Computed values

hydroxylated α-cristobalite SiO2(101) (single silanols, 4.9 OH/nm²), band of the bend of OH bonded to Si (mixed with the Si-O stretch of OH bonded to Si; motion of the slab's own bonds; one mode per cell) at the reacting site before the step O-H* + Ir(EtCp)(cod) → O-Ir(cod)* + EtCpH (cod = 1,5-cyclooctadiene), slab model with a cell area of 1.6 nm² by r²SCAN+rVV10 (remark: not checked against measurements) → surface-normal component of the infrared intensity per cell 2.2 km/mol